DFT results

formula; symmetry; case; method; CBM depth below vacuum [eV]
K3O(NO2); No. 108; (110)-oriented surface, K termination above K2O2, from the bulk band edges; r2SCAN meta-GGA; 2.0